Task: estimate the transition-state theory on rev-vdW-DF2//r2SCAN+rVV10 result for bis(ethylbenzene)molybdenum adsorbed on a full inhibitor layer of butanethiol (bound by BuSH → C4H9* + S* + ½ H2; 2.7 per nm²), less one molecule per cell, on bare W(110) surface (1.48 nm² supercell) (remark: not checked against measurements; a structure isn't fully relaxed; with estimated vibrations).
Answer: Arrhenius activation energy of molecular desorption at 250 °C 0.95 eV, base-10 logarithm of the rate constant for desorption of the intact molecule in s⁻¹ at 150 °C 7.1, base-10 logarithm of the rate constant for desorption of the intact molecule in s⁻¹ at 250 °C 9.3 and base-10 logarithm of the rate constant for desorption of the intact molecule in s⁻¹ at 350 °C 10.7

Task: estimate the transition-state theory on HSE06-D3(BJ)//r2SCAN+rVV10 result for bis(tert-butylimido)bis(dimethylamido)molybdenum adsorbed on a full inhibitor layer of acetylacetone (enol) (bound by Hacac + NH2* → C5H7O2* + NH3; 3.4 per nm²) on a-Si$_3$N$_4$ with an areal density of 4.3 per nm² for NH$_2$ and 4.3 per nm² for NH (1.16 nm² supercell) (remark: not checked against measurements; crowded by its periodic images; one patch of a glass that a learned potential made; the slab has a lower form; with estimated vibrations).
Answer: Arrhenius activation energy of molecular desorption at 250 °C 0.78 eV, base-10 logarithm of the rate constant for desorption of the intact molecule in s⁻¹ at 150 °C 10.4 and base-10 logarithm of the rate constant for desorption of the intact molecule in s⁻¹ at 250 °C 12.2

Q: What does transition-state theory on optB88-vdW//r2SCAN+rVV10 give for MoO2Cl2 adsorbed on a full inhibitor layer of pyridine (bound by pyridine → C5H4N* + H*; 3.8 per nm²), less one molecule per cell, on clean C54-TiSi$_2$(001) (1.57 nm² supercell) (remark: not checked against measurements; the slab has a lower form; with estimated vibrations)?
A: The Arrhenius activation energy of molecular desorption at 400 °C is 1.63 eV, the base-10 logarithm of the rate constant for desorption of the intact molecule in s⁻¹ at 250 °C is 2.1, the base-10 logarithm of the rate constant for desorption of the intact molecule in s⁻¹ at 400 °C is 5.7 and the base-10 logarithm of the rate constant for desorption of the intact molecule in s⁻¹ at 550 °C is 7.9.

Q: What does transition-state theory on r2SCAN+rVV10 give for MoCl5 adsorbed on a full inhibitor layer of dichlorodimethylsilane (bound by SiMe2Cl2 + H* → SiC2H6Cl* + HCl; 3.6 per nm²), less one molecule per cell, on amorphous Al$_2$O$_3$ surface with an OH density of 7.2 nm⁻² (1.11 nm² supercell) (remark: not checked against measurements; one patch of a glass that a learned potential made; the slab has a lower form; with estimated vibrations)?
A: The Arrhenius activation energy of molecular desorption at 400 °C is 0.50 eV, the log10(A$_{des}$ / s⁻¹) for molecular desorption at 400 °C is 16.5, the base-10 logarithm of the rate constant for desorption of the intact molecule in s⁻¹ at 250 °C is 11.7 and the base-10 logarithm of the rate constant for desorption of the intact molecule in s⁻¹ at 400 °C is 12.8.

Task: estimate the transition-state theory on r2SCAN+rVV10 result for TiCl4 adsorbed on a full inhibitor layer of bis(dimethylamino)dimethylsilane (bound by SiMe2(NMe2)2 + H* → SiC4H12N* + C2H7N; 2.1 per nm²), less one molecule per cell, on amorphous SiO$_2$ surface with an OH density of 4.1 nm⁻² (1.45 nm² supercell) (remark: not checked against measurements; one patch of a glass that a learned potential made; the reference layer relaxed to a lower form; the slab has a lower form; with estimated vibrations).
Answer: Arrhenius activation energy of molecular desorption at 250 °C 0.57 eV, log10(A$_{des}$ / s⁻¹) for molecular desorption at 250 °C 17.0, base-10 logarithm of the rate constant for desorption of the intact molecule in s⁻¹ at 150 °C 10.2, base-10 logarithm of the rate constant for desorption of the intact molecule in s⁻¹ at 250 °C 11.5 and base-10 logarithm of the rate constant for desorption of the intact molecule in s⁻¹ at 350 °C 12.4

Task: estimate the transition-state theory on optB88-vdW//r2SCAN+rVV10 result for butanethiol adsorbed on clean, unfunctionalized surface of amorphous HfO$_2$ (1.19 nm² supercell) (remark: not checked against measurements; one patch of a glass that a learned potential made).
Answer: Arrhenius activation energy of molecular desorption at 250 °C 1.57 eV, base-10 logarithm of the rate constant for desorption of the intact molecule in s⁻¹ at 150 °C -0.4, base-10 logarithm of the rate constant for desorption of the intact molecule in s⁻¹ at 250 °C 3.2, base-10 logarithm of the rate constant for desorption of the intact molecule in s⁻¹ at 350 °C 5.6 and base-10 logarithm of the rate constant for desorption of the intact molecule in s⁻¹ at 450 °C 7.3

Task: estimate the transition-state theory on rev-vdW-DF2//r2SCAN+rVV10 result for MoO2Cl2 adsorbed on a full inhibitor layer of pyridine (bound by pyridine → pyridine*; 2.5 per nm²) on bare Ru(0001) surface (1.57 nm² supercell) (remark: not checked against measurements; the inhibitors move aside, over an unknown barrier; with estimated vibrations).
Answer: Arrhenius activation energy of molecular desorption at 400 °C 1.74 eV, base-10 logarithm of the rate constant for desorption of the intact molecule in s⁻¹ at 250 °C 0.6, base-10 logarithm of the rate constant for desorption of the intact molecule in s⁻¹ at 400 °C 4.4 and base-10 logarithm of the rate constant for desorption of the intact molecule in s⁻¹ at 550 °C 6.7

Q: What does transition-state theory on r2SCAN+rVV10 give for bis(ethylcyclopentadienyl)ruthenium adsorbed on a full inhibitor layer of hexafluoroacetylacetone (enol) (bound by Hhfac → C5HO2F6* + ½ H2; 2.8 per nm²), less one molecule per cell, on clean TiN(100) (1.78 nm² supercell) (remark: not checked against measurements; its electronic state is in doubt; with estimated vibrations)?
A: The Arrhenius activation energy of molecular desorption at 250 °C is 0.57 eV, the log10(A$_{des}$ / s⁻¹) for molecular desorption at 250 °C is 18.2, the base-10 logarithm of the rate constant for desorption of the intact molecule in s⁻¹ at 150 °C is 11.5 and the base-10 logarithm of the rate constant for desorption of the intact molecule in s⁻¹ at 250 °C is 12.8.

Q: What does transition-state theory on optB88-vdW//r2SCAN+rVV10 give for bis(ethylcyclopentadienyl)ruthenium adsorbed on a full inhibitor layer of bis(dimethylamino)dimethylsilane (bound by SiMe2(NMe2)2 → SiC6H17N2* + ½ H2; 2.0 per nm²), less one molecule per cell, on bare Mo(110) surface (1.54 nm² supercell) (remark: not checked against measurements; with estimated vibrations)?
A: The Arrhenius activation energy of molecular desorption at 250 °C is 2.28 eV, the base-10 logarithm of the rate constant for desorption of the intact molecule in s⁻¹ at 150 °C is -8.8, the base-10 logarithm of the rate constant for desorption of the intact molecule in s⁻¹ at 250 °C is -3.5 and the base-10 logarithm of the rate constant for desorption of the intact molecule in s⁻¹ at 350 °C is 0.0.

Task: estimate the transition-state theory on r2SCAN+rVV10 result for bis(ethylcyclopentadienyl)ruthenium adsorbed on a full inhibitor layer of acetylacetone (enol) (bound by Hacac → C5H7O2* + ½ H2; 2.7 per nm²) on bare Co(0001) surface (1.47 nm² supercell) (remark: not checked against measurements; with estimated vibrations).
Answer: Arrhenius activation energy of molecular desorption at 250 °C 0.66 eV, log10(A$_{des}$ / s⁻¹) for molecular desorption at 250 °C 18.2, base-10 logarithm of the rate constant for desorption of the intact molecule in s⁻¹ at 150 °C 10.3, base-10 logarithm of the rate constant for desorption of the intact molecule in s⁻¹ at 250 °C 11.9 and base-10 logarithm of the rate constant for desorption of the intact molecule in s⁻¹ at 350 °C 12.9

Task: estimate the transition-state theory on optB88-vdW//r2SCAN+rVV10 result for MoO2Cl2 adsorbed on a full inhibitor layer of aniline (bound by aniline + OH* → C6H6N* + H2O; 2.3 per nm²) on hydroxylated m-ZrO$_2$($\bar{1}$11) surface (4.5 bridging OH/nm²) (1.33 nm² supercell) (remark: not checked against measurements; with estimated vibrations).
Answer: Arrhenius activation energy of molecular desorption at 400 °C 1.93 eV, base-10 logarithm of the rate constant for desorption of the intact molecule in s⁻¹ at 250 °C 0.1, base-10 logarithm of the rate constant for desorption of the intact molecule in s⁻¹ at 400 °C 4.2 and base-10 logarithm of the rate constant for desorption of the intact molecule in s⁻¹ at 550 °C 6.8

Q: What does transition-state theory on optB88-vdW//r2SCAN+rVV10 give for pyridine adsorbed on bare Pt(111) surface (1.07 nm² supercell) (remark: not checked against measurements; its electronic state is in doubt)?
A: The Arrhenius activation energy of molecular desorption at 250 °C is 1.37 eV, the base-10 logarithm of the rate constant for desorption of the intact molecule in s⁻¹ at 150 °C is 2.8, the base-10 logarithm of the rate constant for desorption of the intact molecule in s⁻¹ at 250 °C is 5.9, the base-10 logarithm of the rate constant for desorption of the intact molecule in s⁻¹ at 350 °C is 8.0 and the base-10 logarithm of the rate constant for desorption of the intact molecule in s⁻¹ at 450 °C is 9.5.